Calculated properties

Formula; Symmetry; System; Method; Remark; Substitutional energy [eV]
KGa3; F222; Al substituting for Ga (5-fold site), 1 in 18; HSE06; doubtful: it includes the strain energy of another functional's geometry; 0.26